Calculated properties

Compound	Space group	System	Functional	Remark	Result
YZnPO	R-3m	(10-14) surface, ending in ZnO over P	r²SCAN	-	surface energy 0.68 J/m²
Mg2 N2 Sr1	P-3m1	Vac_N^{0}, N-rich	r²SCAN	-	unrelaxed formation energy 4.70 eV
marcasite-type OsTe2	-	-	r2SCAN with HSE06 band edges	-	p type limit above valence band -0.66 eV; n type limit below conduction band -0.26 eV
hexagonal YSi2	-	dilute Mg solute	r²SCAN	it replaces Si	heat of solution at saturation 0.40 eV; change of volume 10.2 Å³ per solute atom; strongest binding with a neighbouring vacancy 0.02 eV